LuPO4 in P2_1/c was studied in DFT (PBEsol), where its shortest Lu nearest-neighbor distance equals 2.270 angstrom.